Calculated properties

tetragonal ScNb4Ge3 (scandium niobium germanide) (I4/mcm), (112) face; r2SCAN meta-GGA; workfunction 3.56 eV